Q: What does HSE06 give for the point defect Cuᵢ in α-aluminum oxide [R-3c] (net charge: +2, unpaired electrons: 1)?
A: The radial distance R of the 2 nearest O atoms from Cu is 1.93 Å, the longitudinal force constant ΦL(Cu–O) for the 2 O atoms nearest to Cu is 8.6 eV/Å², the 3rd to 4th shortest Cu–O interatomic distance is 1.95 Å, the Cu–O bond-stretching force constant k (3rd–4th closest O atoms) is 8.1 eV/Å², the copper–oxygen separation for the 5th to 6th closest neighbouring oxygen atoms is 2.06 Å and the radial spring constant between copper and the 5th to 6th closest oxygen atoms is 5.4 eV/Å².